Calculated properties

PtPdCu2 in C2/m, (010) surface, 6.8 Å film by EAM (force field) → γ_surf 2.17 J m-2
Pb4Zn2SeTe5 in Pm, phosphorus substitutional on tellurium (P_Te) (site 4 of 5), 20% P by r²SCAN (remark: doubtful) → net spin magnetisation per cell 0.323 μB, largest atomic spin magnetic moment 0.067 μB
HfO2 in P42/nmc, (100) surface, 7.2 Å film by PW91 → CBM depth below vacuum 2.07 eV [experiment: HfO2 (phase not stated): electron affinity = 2.5 eV]
CsCoCl3 (cesium cobalt trichloride) in P63/mmc, gallium substitutional on cobalt (Ga_Co), 1 in 6 by GGA-PBE → lattice parameter a 7.417 Å, unit-cell edge length c 5.963 Å, doped-site bond distance d_avg, averaged over the 6 nearest neighbours 2.394 Å, ΔV/V (per-atom volumes) 1.037 %
Hf2RuNi in P4/mmm by GGA-PBE → lowest q = 0 optical phonon frequency ν_opt (minus sign if imaginary) 82.22 1/cm
ordered Sc2Se0.5S2.5, 2D sheet by optB88-vdW → calculated widest band gap in the vicinity of the Fermi level 1.329 eV, calculated energy gap between occupied and unoccupied states 1.329 eV
Mn3Al in Fm-3m, (1 1 0)-oriented surface, 4.0 Å film by GGA-PBE (remark: not the ground state; doubtful: the reference from which the result counts may be unsound) → γ_surf 1.82 J m-2
TiZrNTe2 in R3m, sheet, 3 layers by PBE+D3(BJ) (remark: doubtful) → WF 4.37 eV